{"formula": "baddeleyite-type HfO2", "case": "W-for-Hf substitution (W_{Hf}), charge +1, spin 1/2, about C1 symmetry, nucleus: Hf with 7 O at 2.04 to 2.28 Å, 3.41 Å from the atom with the most spin", "xc": "HSE06", "remark": "hardly checked against measurements for such a metal; the isotropic part lacks core polarization", "isotropic component of the ¹⁷⁷Hf hyperfine tensor [MHz]": 7.25, "dipolar ¹⁷⁷Hf hyperfine coupling constant T (A∥ = a_iso + 2T) [MHz]": 0.66}